First-principles data

## gas-phase abstraction from WOCl4 by atomic hydrogen to form WOCl3 and HCl
transition-state theory with Eckart tunneling on CCSD(T)//ωB97X-D3(BJ) results
remark: not checked against measurements; strong spin-orbit coupling is left out; its basis overbinds saddles with such heavy atoms, so the barrier is probably too low
log10 of the rate constant in cm³ molecule⁻¹ s⁻¹ (100 °C, high-pressure limit): -11.9
log10 of the rate constant in cm³ molecule⁻¹ s⁻¹ (200 °C, high-pressure limit): -11.4
log10 of the rate constant in cm³ molecule⁻¹ s⁻¹ (300 °C, high-pressure limit): -11.1
log10 of the rate constant in cm³ molecule⁻¹ s⁻¹ (400 °C, high-pressure limit): -10.9

## clean Ru(0001), reaction Ru(tmm)(CO)3 → C7H5O3Ru* + H* (by C-H scission; Ru(tmm)(CO)3 = tricarbonyl(trimethylenemethane)ruthenium) at a full inhibitor layer of methanesulfonic acid (bound by MeSO3H → CH3SO3* + ½ H2; 5.7 per nm²), 1.57 nm² supercell
r²SCAN+rVV10 results
remark: not checked against measurements; includes a rearrangement of the surface; the inhibitors move aside, over an unknown barrier
reaction energy (from the separated reactants to the adsorbed products): 2.22 eV

## gaseous HCl⁻, doublet, in loosely held pieces, anion of: hydrogen chloride
ωB97X-D3(BJ) results
remark: the ion is at best metastable
Cl-H distance: 2.030 Å

## glassy InGaZnO4, O atom (bonded to 2 In and 1 Ga; to 3 In and 1 Ga without the defect; 3.65 Å from the defect) at interstitial H (charge -1; as H on metal; nearest metals Ga at 1.8 Å, In at 1.9 Å, Ga at 2.7 Å, Zn at 3.0 Å and In at 3.1 Å)
DFT-r2SCAN results
remark: such values missed their lab check; a learned potential made the glass; usually not the lowest form at this charge
quadrupole coupling C_Q of ¹⁷O: 4.89 MHz
field-gradient asymmetry η: 0.79